First-principles data

optB88-vdW predicts that Lu2ZnIn in I4/mmm has a theoretical bandgap of 0.0 eV.
DFT (LDA) predicts that Y3Sc2Al2N7 in I4/mmm (remark: doubtful: the gap is so narrow that the bands may be crossed or inverted) has a theoretical bandgap of 0.1 eV.
DFT (LDA) predicts that Mg2CdIr9 in Imm2 has a theoretical bandgap of 0.0 eV.
MS-PBEl gives MoSi2-type AlAu2 a theoretical bandgap of 0.0 eV. In the lab, AlAu2 (phase not stated) shows a band gap of 0 eV (metallic, no gap).
hybrid DFT (HSE06) predicts that AlTi5 in P-6m2 (pressure: 10 GPa) has a theoretical bandgap of 0.0 eV.
HISS predicts that T′-lanthanum cuprate in I4/mmm (under biaxial strain of -0.75% in the (100) plane) has a theoretical bandgap of 0.0 eV.
GAM gives In5AlP4Sb2 in P3m1 (-1.5% [1-100] uniaxial strain) a theoretical bandgap of 0.0 eV.
hybrid DFT (HSE06) gives Sr2MgAl3 in Cm a theoretical bandgap of 0.0 eV.
AM05 predicts that ScNiZn4 in P-6m2 has a theoretical bandgap of 0.0 eV.
DFT (r2SCAN) predicts that Li6Br2ICl3 in P1 has a theoretical bandgap of 5.4 eV.
DFT (r2SCAN) predicts that TiNb2Al9 in Fmmm (at 2.5 GPa) has a theoretical bandgap of 0.0 eV.
hybrid DFT (HSE06) predicts that Pb2CdSnSe4 in R3m (-0.8% uniaxial strain along [0001]) has a theoretical bandgap of 0.6 eV.
mBEEF predicts that Sn4BN3 in Pm-3m has a theoretical bandgap of 0.0 eV.
DFT (PBEsol) predicts that In3AlAs2Sb2 in P3m1 (pressure: 6 GPa) has a theoretical bandgap of 0.0 eV.
N12 gives wolframite indium tantalate a theoretical bandgap of 3.7 eV.
DFT (LDA) predicts that BiSbO3 in Pna21 (+3% uniaxial deformation along [100], cell otherwise fixed) has a theoretical bandgap of 2.2 eV.